Simulation summary

formula & case & functional & WBI of the Si–O bond to the leaving group & partial charge on the central Si from IAO population analysis [e] & intrinsic atomic orbital (IAO) charge of the departing oxygen [e] \\
\hline
second intermediate in the aqueous cleavage of the Si-O bond of Si(CH2Cl)(CH3)2-OSiH3 (a cluster model of a silylated oxide or low-k film) by water & 3 further explicit waters, in pure water, associative path; at this point: adduct & ωB97M-V/SMD//B3LYP-D4 & 0.41 & 1.54 & -1.01 \\
first intermediate of Si–O bond scission in SiF$_{3}$-OSiF$_{3}$ (SiO$_{2}$ cluster model) by H$_{3}$PO$_{4}$ in water & 3 further explicit waters, etchant at 1 mol/L, associative path; at this point: adduct & ωB97M-V/SMD//B3LYP-D4 & 0.63 & 2.03 & -1.02 \\